| formula | space group | case | theory | remark | DOS within ~0.4 eV of EF [states/eV per atom] |
|---|---|---|---|---|---|
| trigonal MoP | P3m1 | Lu_Mo defect, 1 out of 18 | HSE06 | - | 0.320 |
| tetragonal Zn4CaSi3 | P4/mmm | Vac_Zn[0] defect, calculated in a cell of 32 atoms | PBEsol | - | 0.234 |
| trigonal Pt7Rh2 | P-31m | Vac_Rh[0] defect, calculated in a cell of 27 atoms | OFR2 | - | 1.526 |
| trigonal SnTaSSe3 | P3m1 | - | MVS | - | 0.305 |
| orthorhombic Mo4Ta2B3C | Amm2 | - | HSE06 | - | 0.425 |
| monoclinic Sc6AsS5 | C2/m | - | vdW-DF2 | - | 0.622 |
| hexagonal Mo2CSi | P-6m2 | Nb_Mo defect, 1 out of 18 | vdW-DF3-opt2 | - | 0.525 |
| monoclinic Ga3S4 | C2/m | - | rev-vdW-DF2 | - | 0.174 |
| hexagonal Nb3Ti2Ge3 | P63/mcm | Mo_Ti defect, 1 out of 8 | HSE06 | doubtful: the cells may differ in a second way, such as a distortion that only some of them made, so their differences needn't come from the stated change | 0.533 |
| monoclinic ZnRh2B | P21/m | Rh_Zn[0] defect, calculated in a cell of 32 atoms | SOGGA11 | - | 0.472 |
| tetragonal AlGa4Cu | I4/mcm | - | PBEsol | - | 0.308 |
| monoclinic Mo9WGe6 | C2 | vanadium dopant on a molybdenum site (6-fold site), 1 out of 18 | HSE06 | - | 0.458 |
| cubic NiRuSc2 | Fm-3m | Lu_Sc defect, 1 out of 16 | r2SCAN+SOC | - | 0.420 |
| orthorhombic MoNbSi | Pnma | Vac_Mo[0] defect, calculated in a cell of 24 atoms | HSE06 | - | 0.437 |
| cubic FeMoV6 | Pm-3 | Va_Mo[0] defect, calculated in a cell of 32 atoms | HSE06 | - | 0.757 |
| orthorhombic W14TaZr | Cmmm | Vac_W[0] defect (site 6 of 6), calculated in a cell of 32 atoms | BEEF-vdW | - | 0.521 |